Simulation summary

Within vdW-DF-cx, ordered AlP0.5As0.5 [Pmn21] (uniaxial ε_[010] = +2.4%, ε⊥ = 0) is found to have an electron effective mass of 0.32 m_e.
Within r2SCAN+D3(BJ), C6H4INO [P21] (remark: doubtful) is found to have an electron effective mass of 2.54 m_e.
Within DFT-r2SCAN, Al6Si5 [R-3c] is found to have an electron effective mass of 0.25 m_e.
Within rVV10, C10H14O4Pt [P-1] (remark: doubtful) is found to have an electron effective mass of 2.81 m_e.
Within r2SCAN-L, ordered Mg0.5Hg0.5Se [R3m] is found to have an electron effective mass of 0.07 m_e.
Within DFT-HSE06, Li2Ti7Nb6O30 [P3] (-3% uniaxial strain along [1-100]) is found to have an electron effective mass of 2.68 m_e.
C10F22 [P-1] was studied in HISS, where its electron effective mass equals 2.58 m_e.
Pb3SnSeTe2S [Fmm2] was studied in DFT-r2SCAN, where its electron effective mass equals 0.15 m_e.